First-principles data

When Ni₂Mo (P6₃/mmc) is calculated with PET-OMat-S (machine-learned potential), the B0 is 232 GPa.

When GaAlAsSb (R3m) (on the lattice of GaAlPSb) is calculated with PBE, the lowest optical-branch frequency at the BZ center (negative for an imaginary mode) is 49.79 cm⁻¹.